{"formula": "Mo2Au", "sg": "I4/mmm", "xc": "DFT (r2SCAN)", "cell volume per atom [Å³/atom]": 16.1}
{"formula": "CsNiF3", "sg": "Pm-3m", "xc": "hybrid DFT (HSE06)", "remark": "not the ground state", "E_f [eV atom⁻¹]": -2.57}